Computed values

Compound, Symmetry, Case, Theory, Result
monoclinic tungsten manganese cobalt phosphide WMn3Co4P4, No. 6, under biaxial strain of +1.5% in the (100) plane, SevenNet-0 (machine-learned potential), volume 11.6 Å³ per atom
AuO2, I41/amd, -, DFT (LDA), density of states within about 0.2 eV of the Fermi level 0.403 states/eV per atom; energy relative to the Cmcm structure 29.09 meV/atom